compound	symmetry	method	volume [Å³ per atom]
InGa7P8	P3m1	GFN1-xTB (tight binding)	23